formula, symmetry, case, functional, remark, result
IrSi, F-43m, at 12 GPa, PBEsol, -, "near-Fermi-level density of states (DOS, window half-width ≈ 0.2 eV) 0.341 states/eV per atom; mean Fermi velocity ⟨vF⟩ 8.999 10⁵ m/s"
MgBi, P-6m2, +1% biaxial strain in the (0001) plane, r2SCAN, doubtful: it relaxed to a cell whose proportions differ from the given one's by over 8%, "near-Fermi-level density of states (DOS, window half-width ≈ 0.2 eV) 0.625 states/eV per atom; mean Fermi velocity ⟨vF⟩ 8.232 10⁵ m/s; strain energy per atom 0.458 meV per atom; average in-plane stress (σxx + σyy)/2 (tensile > 0) 0.177 GPa"
AuFe3, Pm-3m, -, PBEsol, -, "near-Fermi-level density of states (DOS, window half-width ≈ 0.2 eV) 0.958 states/eV per atom; spin polarization P close to the Fermi level -69.74 %; largest local magnetic moment (spin contribution) 2.627 μ_B"
rock-salt titanium nitride, Fm-3m, "+1% uniaxial strain along [001], other dimensions held", PBE, -, "near-Fermi-level density of states (DOS, window half-width ≈ 0.2 eV) 0.402 states/eV per atom; mean Fermi velocity ⟨vF⟩ 7.307 10⁵ m/s"